First-principles data

a-In–Ga–Zn–O with cation ratio In:Ga:Zn = 1:4:1, Ga atom (bonded to 4 O; 2.76 Å from the defect) at an O vacancy holding two H (charge +2; as one H on metal and a hydroxyl; the missing O was bonded to 3 Ga; nearest metals Ga at 1.5 Å, Zn at 2.9 Å, Ga at 3.0 Å, Ga at 3.0 Å and Ga at 3.0 Å) | LAK on r2SCAN geometries (remark: such values missed their lab check; a learned potential made the glass; includes a lasting rearrangement of the glass) | quadrupole coupling C_Q of ⁷¹Ga 26.4 MHz
amorphous Ga-Zn oxide (Ga:Zn = 5:1), Ga atom (bonded to 4 O at 1.82 to 1.91 Å) (the lower in coupling of 2 such), defect-free, quenched sample 3 | r2SCAN with semicore states (remark: such values missed their lab check; a learned potential made the glass) | quadrupole coupling C_Q of ⁷¹Ga 19.1 MHz
amorphous In-Ga oxide (In:Ga = 1:5), Ga atom (bonded to 5 O; 2.79 Å from the defect) at interstitial H (charge -1; as a hydroxyl; nearest metals Ga at 2.3 Å, Ga at 2.8 Å, Ga at 2.8 Å, Ga at 2.8 Å and Ga at 3.2 Å) | LAK on r2SCAN geometries (remark: such values missed their lab check; a learned potential made the glass; the structure isn't a minimum in HSE06; metals trap two of the electrons, and in HSE06 such forms are almost never as stable as charge +1) | quadrupole coupling C_Q of ⁷¹Ga -10.2 MHz
amorphous Ga-Zn-O with Ga:Zn = 1:1, Ga atom (bonded to 4 O; 3.92 Å from the defect) at an O vacancy with one H 2.5 Å away (charge -1; as H on metal; the missing O was bonded to 1 Ga and 2 Zn; the metals nearest to the vacant site are Ga at 1.6 Å, Zn at 1.7 Å, Zn at 2.2 Å, Ga at 2.9 Å and Ga at 3.3 Å) | r²SCAN (remark: such values missed their lab check; a learned potential made the glass; metals trap two of the electrons) | quadrupole coupling C_Q of ⁷¹Ga -10.7 MHz | field-gradient asymmetry η 0.46